Compound	Space group	Case	Method	Result	measured
NiCo3	P4/nmm, #129	-	r²SCAN	volume per atom 10.7 Å³/atom	-
SF8	C2/m, #12	-	r2SCAN+rVV10	net magnetic moment μ 0.00 μB/atom	-
MgYLa2O5Cl	P21/c, #14	-	r2SCAN+rVV10	volume per atom 15.1 Å³/atom	-
GaRbTe2	I-42d, #122	-	GGA-PBEsol	rigidity modulus 8 GPa; Young's modulus of elasticity 21 GPa	-
NbKTe2	P21/m, #11	-	HSE	calculated energy gap 0.00 eV	-
CrOF	P-3, #147	-	r2SCAN+U+rVV10	rigidity modulus 37 GPa; Young's modulus of elasticity 95 GPa	-
rhodium sulfate	R-3, #148	-	r2SCAN+rVV10	E_form -1.24 eV/atom	-
orthorhombic potassium calcium fluoride	Pnma, #62	-	HSE	calculated energy gap 8.97 eV	band gap 10.86 eV
Al2Ir4Ta3Sb3	Fmm2, #42	-	r2SCAN+rVV10	crystal density 12.54 g cm⁻³; formation energy ΔEcp relative to the most competing phases 18 meV/atom; cohesive energy 6.58 eV/atom	-
Ni2Y2O7	P-1, #2	-	r²SCAN	E_form -1.99 eV/atom	-
Ti3WC4	C2/m	dilute Cu solute	r²SCAN	solution energy of Cu 2.59 eV; copper solution energy E_sol at saturation 2.59 eV; V(cell with one Cu solute) − V(pristine cell) 8.8 Å3; change in heat of solution ΔH_sol on going from the elemental reference to saturation 0.00 eV	-
La4Bi2O9	P1	-	r²SCAN	E_form -2.82 eV/atom	-